{"compound": "yttrium indium telluride (Y3InTe6)", "space_group": "Cmc21, no. 36", "system": "temperature: 900, bands: hse06, carriers: holes, doping: 19", "method": "perturbation theory (r²SCAN)", "high-frequency dielectric constant used as input to AMSET": 9.2}
{"compound": "BeAlSiO3N", "space_group": "Pca21, no. 29", "method": "HSE06", "calculated band gap [eV]": 4.38}
{"compound": "anatase hafnium(IV) oxide", "space_group": "I41/amd, no. 141", "experiment": "HfO2 (monoclinic, P21/c): linear thermal expansion coefficient 5.85 10⁻⁶/K (298 to 1273 K)", "method": "r2SCAN", "fraction of the positive contribution to thermal expansion canceled by modes with negative Grüneisen parameters at 300 K (r2SCAN) [%]": 44, "fully quasi-harmonic mean linear thermal expansivity at T = 300 K computed with r2SCAN [10⁻⁶/K]": 1.8}
{"compound": "intermetallic Mn3Fe4Co8Ni", "space_group": "Pm-3m, no. 221", "method": "r2SCAN", "largest local moment [Bohr magnetons]": 3.25, "volume magnetization μ0M [T]": 2.25, "absolute value of the spin polarization at EF [%]": 17, "min(E_non-FM) − EFM [meV per magnetic atom]": 256}
{"compound": "sodium copper vanadium oxide (Na2CuVO4)", "space_group": "Pmn21, no. 31", "system": "(120) face", "method": "r2SCAN", "surface energy per unit area [J m⁻²]": 0.42}
{"compound": "potassium mercury aluminum telluride (KHg2AlTe4)", "space_group": "P3121, no. 152", "system": "temperature: 300, mass of: K, mass: 132.9", "method": "Boltzmann equation in r²SCAN, with K's mass set to 132.9", "r2SCAN Boltzmann-transport lattice thermal conductivity κ_lat at 300 K, averaged over x, y and z, with the mass of one element artificially changed [W m⁻¹ K⁻¹]": 0.23, "largest principal value of the r2SCAN BTE lattice thermal conductivity tensor at 300 K with the mass of one element artificially altered [W m⁻¹ K⁻¹]": 0.28, "smallest principal component of the lattice thermal conductivity tensor at 300 K from the Boltzmann transport equation with r²SCAN and a modified mass for one element [W m⁻¹ K⁻¹]": 0.14, "κ_lat anisotropy ratio (max/min) at 300 K from the r2SCAN phonon BTE with mass substitution on a single element": 2.04, "direction-averaged κL at 300 K without isotope scattering (r2SCAN phonon BTE, modified atomic mass for one element) [W m⁻¹ K⁻¹]": 0.24, "mean relative phonon linewidth at 300 K (BTE, r2SCAN, one element's mass changed) [%]": 5.60}
{"compound": "HgZnGa4O8", "space_group": "F-43m", "method": "r2SCAN", "density ρ [g/cm^3]": 7.22, "signed distance to the hull of all other phases (positive above) [meV per atom]": 49, "cohesive energy per atom [eV atom⁻¹]": 4.33}
{"compound": "Ba3BiN", "space_group": "R-3m", "method": "HSE06", "calculated band gap [eV]": 1.35}
{"compound": "intermetallic MgTaRu2", "space_group": "Fm-3m, no. 225", "method": "r²SCAN+rVV10", "magnetic moment [μB/atom]": 0.00}
{"compound": "monoclinic WO2", "space_group": "P21/c", "method": "r²SCAN with spin-orbit coupling", "signed inversion gap at the r2SCAN level (positive if normal, negative if inverted) [eV]": 0.03}
{"compound": "WC-type NbN", "space_group": "P-6m2", "method": "r2SCAN", "width of the spectral range with hyperbolic behavior [eV]": 0.00, "CIELAB chroma": 2, "lightness in CIE L*a*b* colour space": 72, "a* (+ red, − green)": 0.00, "colour coordinate b*": -2, "integrated solar absorptance A_sol of an optically flat surface [%]": 57}
{"compound": "NiRh2ZrO6", "space_group": "R3", "method": "r2SCAN", "shear modulus G [GPa]": 72, "modulus of elasticity [GPa]": 195}
{"compound": "thallium titanium oxide (Tl2TiO3)", "space_group": "Pnma, no. 62", "method": "G₀W₀@r²SCAN (with r²SCAN's spin-orbit coupling added)", "calculated direct bandgap Eg,dir (G0W0 with SOC) [eV]": 3.35, "lowest direct bandgap relative to the fundamental bandgap (one-shot GW with spin-orbit interaction) [eV]": 0.09}
{"compound": "RuN3F2", "space_group": "P-1, no. 2", "method": "r²SCAN+rVV10", "calculated Eg^dir [eV]": 2.47}
{"compound": "strontium calcium tin nitride (Sr2CaSn6N6)", "space_group": "R-3, no. 148", "system": "carriers: holes", "method": "HSE06 with spin-orbit coupling where it matters, at 300 K", "valence-band DOS effective mass md* from HSE06 [m_0]": 1.06}
{"compound": "silver magnesium aluminum selenide (AgMg2AlSe4)", "space_group": "I-42m, no. 121", "system": "(101) face", "method": "r²SCAN+rVV10", "surface energy per unit area [J m⁻²]": 0.64}
{"compound": "AgSi2P3", "space_group": "Imm2, no. 44", "method": "r²SCAN+rVV10", "density ρ [g/cm^3]": 3.70, "signed distance to the hull of all other phases (positive above) [meV per atom]": -5, "cohesive energy per atom [eV atom⁻¹]": 4.06}
{"compound": "ZrIBr", "space_group": "R3m, no. 160", "system": "temperature: 900, bands: hse06, carriers: holes, doping: 19", "method": "r²SCAN's bands fitted to HSE06's (with spin-orbit coupling)", "electronic band gap used (HSE06 hybrid functional, spin-orbit effects included) [eV]": 1.00}
{"compound": "(NF3)(CF4)", "space_group": "Cm, no. 8", "method": "HSE06", "calculated band gap [eV]": 9.42}
{"compound": "C10H8B2F2", "space_group": "P-1", "method": "the Bethe-Salpeter equation (on r²SCAN's bands)", "BSE-calculated electron–hole binding energy of the lowest-lying spin-singlet exciton [eV]": 0.705, "energy of the first bright exciton relative to the lowest singlet exciton [meV]": 0.000, "energy of the first non-dark singlet exciton relative to the lowest singlet [meV]": 0.000, "total oscillator strength of the first bright excitonic transition [per nm³]": 2.20, "f_osc (first bright exciton, optimal polarization) [per nm³]": 6.6}
{"compound": "Cs2Tl8Al10HfGe9O40", "space_group": "P1, no. 1", "method": "HSE06", "calculated band gap [eV]": 4.84}
{"compound": "Cs2MgGeTe4", "space_group": "C2/c, no. 15", "method": "r²SCAN+rVV10", "incompressibility [GPa]": 18}
{"compound": "copper(II) sulphide", "space_group": "F-43m, no. 216", "experiment": "CuS (P63/mmc): formation enthalpy -53.1 kJ/mol, or -0.275 eV/atom (298 K)", "method": "r2SCAN", "formation energy per atom [eV atom⁻¹]": -0.28}
{"compound": "TbBiV2W2O12", "space_group": "P21, no. 4", "method": "r²SCAN+U", "atomic volume [Å³ per atom]": 12.1}
{"compound": "barium strontium oxide (Ba2SrO3)", "space_group": "Immm, no. 71", "method": "r2SCAN", "density ρ [g/cm^3]": 5.71, "signed distance to the hull of all other phases (positive above) [meV per atom]": 21, "cohesive energy per atom [eV atom⁻¹]": 5.21}
{"compound": "AlTaO4", "space_group": "Pbcn", "method": "r2SCAN", "formation energy per atom [eV atom⁻¹]": -3.21}
{"compound": "thallium copper hafnium sulfide (TlCuHfS3)", "space_group": "Cmcm, no. 63", "method": "HSE06", "calculated Eg^dir [eV]": 1.77}
{"compound": "Ni4SiB", "space_group": "Pm, no. 6", "method": "r2SCAN", "magnetic moment [μB/atom]": 0.00}
{"compound": "manganese iron arsenide (MnFeAs2)", "space_group": "C2/m, no. 12", "method": "r2SCAN", "calculated band gap [eV]": 0.00}
{"compound": "(113) intermetallic TiNbRu4Ga2 surface", "space_group": "P4/mmm, no. 123", "method": "PBEsol", "electron work function [eV]": 4.31}
{"compound": "Sc2Mg6N", "space_group": "R-3m", "method": "r2SCAN", "atomic volume [Å³ per atom]": 20.4}
{"compound": "intermetallic Zr3Zn", "space_group": "P4/nmm, no. 129", "system": "spin-orbit: if heavy", "method": "linear response in r²SCAN", "electron-phonon interaction constant λ": 0.78}